Calculated properties

the 180° domain wall on (100) in polar orthorhombic (Pca21) ZrO2, with the tetragonal pattern reversed and the polar layers in register, at +1% biaxial strain across the polar axis by r2SCAN+rVV10 (remark: not checked against measurements) -> calculated band gap (of a single domain, on the supercell's k-mesh) 4.4 eV, calculated band gap (with the walls, on the supercell's k-mesh) 4.1 eV, VBM position relative to the single-domain VBM 0.19 eV, Ec − Ec(single domain) -0.11 eV
OH-terminated amorphous Al2O3 (7.2 OH nm⁻²), N atom (bonded to H, C and N; donating an H bond to O) of intact adsorbed 1,2,4-triazole, surface coverage 0.90 nm⁻² by PBEsol ΔSCF on r2SCAN+rVV10 geometries (remark: not checked against measurements; one small patch, and a learned potential made the glass; the surface is metastable, as it has a lower form) -> core-level N 1s binding-energy shift (relative to N bonded to H, C and N in gaseous triazole) -0.75 eV
molybdenum (space group Im-3m, cubic), freestanding (110) thin film (t = 0.67 nm), thickness: 3 atomic layers, top-side adsorbate: ordered H at 7.1 atoms/nm², temperature: 300 K, transport direction: [001] by PBEsol on rescaled r2SCAN geometries (remark: not checked against measurements) -> ballistic-limit G/W 10.8 G₀/nm, ballistic electrical conductance divided by cross-section area 1.27 ×10¹⁵ S/m², ballistic G/A as a fraction of the bulk value 0.965, conductivity relative to bulk at the same constant relaxation time 0.642, G_bal/G_bal,clean along the same crystal direction 0.816
B2 MgTl (space group Pm-3m) by PBEsol -> cell parameter a 3.619 angstrom; vs expt.: a = 3.635 Å (CsCl type (B2))
CH3CHOH* dissociation to CH2CHOH* + H* at the (111) surface of copper by RPBE//rev-vdW-DF2 -> activation energy (Ea) relative to the adsorbed reactant state 0.69 eV
gaseous SiMe2(NHtBu), name: (tert-butylamido)dimethylsilicon by ωB97X-D3(BJ) -> ZPE 5.814 eV
ferroelectric LiTaO3 (space group R3c), interstitial Na by r2SCAN (remark: the guest may have taken a host atom's site) -> Bader charge of the Na atom in charge state +1 0.87 e
aqueous [Fe(C2H4NO2)(H2O)4]²⁺ ion, octahedral, sextet, ligand bound by 1 O on N and 1 carbonyl O, protonated at amide N; ligand, in any protonation state: acetohydroxamate by ωB97M-V/SMD//B3LYP-D4 with 12 explicit outer waters -> total charge on the outer waters from IAO population analysis 0.54 e
gas-phase ion-pair formation e⁻ + MoO2(acac)2 → MoO(acac)2⁺ + O⁻ + e⁻, acac: acetylacetonato by r2SCAN-D4//ωB97X-D3(BJ) (remark: not checked against measurements) -> thermodynamic threshold energy at 0 K 9.56 eV
the gas-phase dissociative electron attachment e⁻ + Au(CO) → Au⁻ + CO by CCSD(T)//ωB97X-D3(BJ) (remark: not checked against measurements) -> thermodynamic threshold energy at 0 K -1.74 eV
adsorbate-free Ru (0001) facet, N atom (bonded to 2 C and Zr) of intact adsorbed Zr(NMe2)4, surface coverage 0.99 nm⁻² by PBEsol ΔSCF on r2SCAN+rVV10 geometries (remark: its lab check passed, but had no case like this; the hole is probably overscreened in this small cell; a charge-transfer final state, so the main line may lie higher) -> N 1s binding energy (referenced to the Fermi level, calibrated to one measured line) 398.01 eV
low-density a-InGaZnO4 (ρ = 5.24 g/cm³), Ga atom (bonded to 4 O; 3.07 Å from the defect) at interstitial H (charge -1; as a hydroxyl; nearest metals In at 2.6 Å, In at 2.6 Å, Ga at 2.7 Å, Ga at 2.8 Å and In at 2.8 Å) by HSE06 on r2SCAN geometries (remark: such values missed their lab check; a learned potential made the glass; metals trap two of the electrons, and in HSE06 such forms are almost never as stable as charge +1) -> gallium-71 quadrupolar coupling C_Q 21.7 MHz
surface reaction NH3(ads) + F(ads) → NH2(ads) + HF(ads) on Al/Rh-terminated RhAl(110) by optB88-vdW//rev-vdW-DF2 (remark: not checked against measurements) -> ΔE_rxn (species adsorbed separately) 1.01 eV
elemental rhodium (space group Fm-3m, cubic), vacancy-trapped helium, p(He) = 1 bar, vacancies in thermal equilibrium, compound formation neglected by PBEsol on rescaled r2SCAN geometries (remark: not checked against measurements) -> base-10 logarithm of the solid solubility of helium at 100 °C in atoms per matrix atom -56.1, base-10 logarithm of the solid solubility of helium at 400 °C in atoms per matrix atom -33.8, base-10 logarithm of the solid solubility of helium at 800 °C in atoms per matrix atom -23.4
MnP-type nickel monosilicide, germanium dopant on a nickel site complexed with a missing nickel atom, at the lowest point of the migration energy curve by RPBE (remark: a rival form or path lies close; not checked against measurements) -> P_min, lowest principal value of the elastic dipole tensor Pij (P > 0 for expansion) 1.6 eV, intermediate eigenvalue of the elastic dipole tensor (positive for lattice expansion) 2.5 eV, highest principal component of the elastic dipole tensor, P_max (positive for expansion of the host) 6.6 eV
the gas-phase ion-pair formation e⁻ + Si(CH2SiMe3)(OMe)3 → Si(OMe)3⁻ + CH2SiMe3⁺ (rearranged) + e⁻ by PBE0-D3(BJ)//ωB97X-D3(BJ) (remark: not checked against measurements) -> thermodynamic threshold energy at 0 K 9.15 eV
gaseous LaI(OH), name: hydroxoiodolanthanum by ωB97M-V//ωB97X-D3(BJ) (remark: not checked against measurements) -> ionization energy (adiabatic) 5.40 eV
gas-phase electron-impact dissociative ionization e + IF6 → IF5⁺ + F + 2e by PBE0-D3(BJ)//ωB97X-D3(BJ) (remark: not checked against measurements) -> thermodynamic threshold energy at 0 K 13.64 eV
tungsten monocarbide (space group P-6m2, hexagonal), (0001) slab, WC-type structure, 17.0 Å slab, with a stepped cut in a cell of 5.82 × 5.82 Å at 60° by r2SCAN -> WF 5.5 eV; vs expt.: WC (P-6m2): work function 3.6 eV (Richardson value, A = 2.7 A/cm2K2, thermionic emission)
hafnium zirconate (space group Pc, monoclinic), manganese dopant on a hafnium site, net magnetization 4 μB (q = -1), 5 μB (q = -2) by HSE06 + one-dimensional multiphonon theory (remark: from an extrapolated curve; such values missed their lab check badly, and real capture can be far faster) -> σn (direct multiphonon, 300 K, q = -1) 1e-20 cm², σn (direct multiphonon, 150 K, q = -1) 6.4e-22 cm², σn (direct multiphonon, 450 K, q = -1) 7.5e-20 cm², nonradiative electron capture coefficient at room temperature, direct multiphonon emission, for a center initially in charge state -1 8.9e-14 cm³/s, thermal activation energy of σn near 300 K, electron capture at q = -1 0.12 eV
Al-doped HfO2/SiO2 on Si(001), O atom (bonded to 2 Si at 1.62 to 1.65 Å with an angle of 140°; 3.3 Å from the defect's centre; 1.0 Å into the amorphous SiO2 from the Si/SiO2 interface at the channel's lower face) at a Si dangling bond (backed by three Si) (charge 0; spin moment 1 μB; 0.7 Å into the Si from the Si/SiO2 interface at the channel's lower face) in a stack by r2SCAN ΔSCF on HSE06 geometries (remark: atoms' shifts narrowly missed their lab check; one small model of the interface; the mean of any spin-split line) -> O 1s core-level shift relative to the same atom in the defect-free structure -0.03 eV
gas-phase oxidative addition Ru(CH3)Cp(CO) + NH3 → RuH(CH3)(NH2)Cp(CO) by r2SCAN-D4//ωB97X-D3(BJ) (remark: the same calculation in ωB97M-V missed its lab check on activation energies) -> ΔH‡(298 K) relative to separated reactants on the singlet surface 17.9 kJ/mol
amorphous ternary oxide containing indium and zinc in a mole ratio of 2 to 1, In atom (bonded to 6 O; 3.48 Å from the defect) at an O vacancy holding one H (charge +1; as H on metal; the missing O was bonded to 4 In; nearest metals In at 2.1 Å, In at 2.2 Å, In at 2.6 Å, In at 3.0 Å and In at 3.5 Å) by r2SCAN (remark: not checked against measurements; a learned potential made the glass; without the cell's charged background, about 0.2 eV higher per unit of positive charge; with the core hole its sign may differ) -> In 1s BE shift (initial state only) vs. mean In BE of the defect-free film 0.06 eV, initial-state chemical shift of the In 1s XPS binding energy from the same atom's defect-free value 0.05 eV
diamond cubic Si (space group Fd-3m), interstitial Hf, charge +1, spin 3/2, about Td symmetry, nucleus: Si with 4 Si at 2.34 to 2.36 Å, 4.54 Å from the atom with the most spin, mean of 12 alike by HSE06 (remark: the isotropic part lacks core polarization) -> ²⁹Si A-tensor principal component of least magnitude -4.96 MHz, intermediate-magnitude principal value of the ²⁹Si hyperfine tensor -5.00 MHz, largest-magnitude principal component of A(²⁹Si) -5.26 MHz